DFT results

1. PdAg2Cu3Sn2 in Pm: PET-MAD-S 1.6 (machine-learned potential) modulus of rigidity (Hill average) 28.35 GPa, Young's modulus (Voigt–Reuss–Hill average) 78.09 GPa, ν (Hill average) 0.378, longitudinal wave speed cL in a polycrystal 3.840 km/s, transverse sound velocity vt of the polycrystalline aggregate 1.703 km/s, Debye temperature from elastic constants 227.4 K